Simulation summary

ordered W0.75Mo0.25O3 in Pmmm, -0.8% biaxial strain parallel to (010) / vdW-DF / volume: 14.1 Å³/atom
Mg2Si in Fm-3m / PET-OMAD-S (machine-learned potential) / energy of formation: -0.16 eV/atom; vs expt.: formation enthalpy -63.59 kJ/mol, or -0.2197 eV/atom (cubic)
NbFe4Rh in F-43m, parallel (FM) spin order / SCAN+rVV10 / net moment: 1.61 μB/atom
BaIrSnO6 in P312 / r2SCAN meta-GGA / net moment: 0.33 μB/atom